First-principles data

crystal	symmetry	system	theory	remark	result
Ba2AlNbO6	Fm-3m	+2% biaxial strain in the (111) plane	r²SCAN	doubtful: the result may have an error that comes from the set-up or the analysis	reciprocal of the direction-averaged inverse hole effective mass 1.298 m0
C6H7NSe3	P21/m	-	HSE06+D3	doubtful	reciprocal of the direction-averaged inverse hole effective mass 1.240 m0
InGaP2	P3m1, No. 156	+1.5% equibiaxial strain in (0001), other strain components zero	r²SCAN	-	reciprocal of the direction-averaged inverse hole effective mass 0.218 m0; energy relative to the unstrained structure 5.485 meV per atom; avg. in-plane stress (+ = tension) 2.558 GPa
Sc2CF2	R-3m, No. 166	strained +1.5% in shear between [11-20] and [0001]	r2SCAN+D3(BJ)	doubtful	reciprocal of the direction-averaged inverse hole effective mass 1.071 m0
FeC4O4	Ibam	+2% uniaxial strain along [100], other dimensions held	r2SCAN+rVV10	-	reciprocal of the direction-averaged inverse hole effective mass 2.795 m0; energy relative to the unstrained structure 0.030 meV per atom; applied uniaxial stress (σ > 0 for tension) 0.460 GPa
carbon ditelluride (CTe2)	Pbcn, No. 60	-	rVV10	doubtful	reciprocal of the direction-averaged inverse hole effective mass 0.300 m0
C6H6N4O2	P-1, No. 2	-	r2SCAN+D3(BJ)	doubtful	reciprocal of the direction-averaged inverse hole effective mass 5.090 m0
K4Li2AlGaP4	I222, No. 23	-	r²SCAN	-	reciprocal of the direction-averaged inverse hole effective mass 1.976 m0
AtBr2Cl	Cmc21, No. 36	-	optB86b-vdW	-	reciprocal of the direction-averaged inverse hole effective mass 1.444 m0
lanthanum(III) oxide (La2O3)	Pnma, No. 62	biaxially strained by -1% in the (100) plane	GGA-PBEsol	-	reciprocal of the direction-averaged inverse hole effective mass 2.280 m0; energy relative to the unstrained structure 2.005 meV per atom; avg. in-plane stress (+ = tension) -1.972 GPa
chalcopyrite copper aluminium diselenide	-	biaxially strained by +1.5% in the (100) plane	LDA	-	reciprocal of the direction-averaged inverse hole effective mass 0.351 m0; energy relative to the unstrained structure 2.433 meV per atom; avg. in-plane stress (+ = tension) 1.205 GPa
calcia (CaO)	Pm-3m, No. 221	pressurized to 6 GPa	WC	-	reciprocal of the direction-averaged inverse hole effective mass 0.693 m0
AgInGeSe4	I-4, No. 82	-	MS2	doubtful	reciprocal of the direction-averaged inverse hole effective mass 0.530 m0
Te2SeSO8	Cm, No. 8	uniaxial strain ∥ [010]: -0.5%	TASK	-	reciprocal of the direction-averaged inverse hole effective mass 3.610 m0
CsICl6	R-3	-1.5% biaxial strain in the (0001) plane	r²SCAN	-	reciprocal of the direction-averaged inverse hole effective mass 2.372 m0; median optical excitation energy 4.896 eV; energy relative to the unstrained structure 1.557 meV per atom; avg. in-plane stress (+ = tension) -0.388 GPa
In2SeS	P-6m2, No. 187	biaxially strained by +1% in the (0001) plane	LDA	doubtful: the gap is so narrow that the bands may be inverted	reciprocal of the direction-averaged inverse hole effective mass 0.096 m0